{"formula": "γ′-GaSe", "sg": "R-3m, no. 166", "case": "free-standing 2D crystal, 3-layer slab", "xc": "HSE06+D3", "calculated smallest valence-to-conduction band gap at the same k-point [eV]": 2.175, "expt.": "bulk GaSe (ε, P-6m2): smallest direct gap = 2.03 eV (single crystal, optical absorption)"}
{"formula": "ZnLi₃Ir₂Mg₂", "sg": "C222, no. 21", "xc": "DFT-r2SCAN", "V/N [A^3/atom]": 14}
{"formula": "Zr5NiZn4", "sg": "P4/mmm", "xc": "SevenNet-0 (machine-learned potential)", "E_f [eV/atom]": -0.3}
{"formula": "ZnCuTe₂", "sg": "P3m1, no. 156", "xc": "DFT-PBEsol", "V/N [A^3/atom]": 26}
{"formula": "Ga₂Si₂O₇ (0 1 0)", "sg": "P2₁/c, no. 14", "case": "film thickness 14.1 Å", "xc": "r2SCAN+D3(BJ)", "surface energy σ [J/m^2]": 1.3}
{"formula": "ZnMg₂N₂", "sg": "C2/m, no. 12", "xc": "MACE-MPA-0 (machine-learned potential)", "remark": "doubtful: it relaxed to a cell whose proportions differ from the given one's by over 8%", "E_f [eV/atom]": -0.5}
{"formula": "cubic Laves phase YCo2", "sg": "Fd-3m", "xc": "SCAN", "density of states within about 0.4 eV of the Fermi energy [states/eV per atom]": 0.845, "spin polarization around the Fermi energy [%]": -47.77, "maximum site-projected spin moment [μ_B]": 1.257}
{"formula": "Mo₂W₃Nb₂", "sg": "R-3m, no. 166", "case": "neutral Mo antisite on the Nb site (Mo_Nb), 28-atom host supercell, chemical potentials taken from the elemental phases", "xc": "DFT (LDA)", "remark": "doubtful: it includes the strain energy of another functional's geometry", "formation enthalpy [eV]": 0.3}
{"formula": "Mo₂W₂TiTa", "sg": "I4/mmm, no. 139", "xc": "MACE-MPA-0 (machine-learned potential)", "Hill-averaged shear modulus GH [GPa]": 95.16, "Hill Young's modulus EH [GPa]": 255.2, "largest normal-mode wavenumber at the simulation cell's Brillouin-zone center [cm^-1]": 283.3, "mixing energy relative to TaW₃Mo₂ and TaTi₃Mo₂ in the P4/mmm structure [meV per atom]": -47.51, "Poisson's ratio νH in the Hill approximation": 0.341, "polycrystalline longitudinal sound velocity [km/s]": 5.426}
{"formula": "Sr2CuO3", "sg": "Immm", "case": "Se substituting for O (next to 2 Cu), 1 in 15", "xc": "r2SCAN+rVV10", "density of states within about 0.4 eV of the Fermi energy [states/eV per atom]": 0.132}
{"formula": "Pt₂Si", "sg": "P31m, no. 157", "case": "W substitutional on Pt (W_Pt) (4-fold site), 1 out of 18", "xc": "DFT-PBEsol", "density of states within about 0.4 eV of the Fermi energy [states/eV per atom]": 0.357}
{"formula": "Sn₈Cu₇Au", "sg": "P2/m, no. 10", "case": "neutral Cu-site vacancy (V_Cu) (site 2 of 5), 32-atom host supercell, chemical potentials taken from the elemental phases", "xc": "DFT-PBEsol", "formation enthalpy [eV]": 0.4}
{"formula": "Rh₃Se₈", "sg": "R-3, no. 148", "case": "Ga substitutional on Rh (Ga_Rh), 1 out of 9", "xc": "r2SCAN-L", "density of states within about 0.4 eV of the Fermi energy [states/eV per atom]": 0.369}
{"formula": "Cu₂Ag₃Co", "sg": "C2/m, no. 12", "xc": "DFT-HSE06", "magnetic moment per atom [μB per atom]": 0.3}
{"formula": "Y3Ir", "sg": "Pnma", "case": "(010) surface, 13.8 Å film", "xc": "DFT-HSE06", "work function [eV]": 2.8}
{"formula": "SnNi₉Hf₂", "sg": "P4/mmm, no. 123", "case": "neutral Ni antisite on the Sn site (Ni_Sn), 48 atoms/cell", "xc": "SOGGA", "density of states within about 0.4 eV of the Fermi energy [states/eV per atom]": 0.720, "spin polarization around the Fermi energy [%]": -8.37, "M_tot per cell [μ_B]": 1.319, "maximum site-projected spin moment [μ_B]": 0.616}
{"formula": "Be₄Sn₄P₄BiSb₃", "sg": "P1, no. 1", "xc": "MACE-MPA-0 (machine-learned potential)", "E_f [eV/atom]": -0.1}
{"formula": "Ni₃SrO₄", "sg": "Pm-3n, no. 223", "xc": "DFT-PBEsol", "V/N [A^3/atom]": 10}
{"formula": "BiHgCsF₆ (11-20)", "sg": "P312, no. 149", "case": "film thickness 6.2 Å", "xc": "DFT (LDA)", "IP [eV]": 7.1}
{"formula": "alpha-CdCs₂I₄", "case": "In substitutional on Cd (In_Cd), 1 out of 4", "xc": "MACE-MPA-0 (machine-learned potential)", "remark": "doubtful: it relaxed to a cell whose proportions differ from the given one's by over 8%", "substitution energy [eV]": 0.8}
{"formula": "beta-TaNO", "sg": "P21/c", "case": "Lu substituting for Ta, 12.5% Lu", "xc": "DFT-HSE06", "remark": "doubtful: the cell isn't fully relaxed", "calculated largest eigenvalue gap in the neighborhood of the Fermi level [eV]": 2.689, "calculated E_LUMO − E_HOMO [eV]": 2.689, "expt.": "undoped TaNO (P21/c): band gap = 2.5 eV"}
{"formula": "Ru₂BaO₆", "sg": "P-31m, no. 162", "case": "Cl substitutional on O (Cl_O), 5.56% Cl-doped", "xc": "DFT-r2SCAN", "lattice constant a [Å]": 5.337, "c [Å]": 5.551, "average distance from the dopant site to its 2 nearest neighbors [Å]": 2.468, "per-atom volume change ΔV/V0 [%]": 2.914}
{"formula": "Pd₄CaP₂ (0 0 1)", "sg": "P4₂/mnm, no. 136", "case": "film thickness 5.5 Å", "xc": "DFT-PBEsol", "work function [eV]": 4.1}
{"formula": "Sc₃YMg₃ (0001)", "sg": "P6₃/m, no. 176", "case": "film thickness 5.2 Å", "xc": "DFT-HSE06", "density of states within about 0.2 eV of the Fermi energy [states/eV per atom]": 1.422}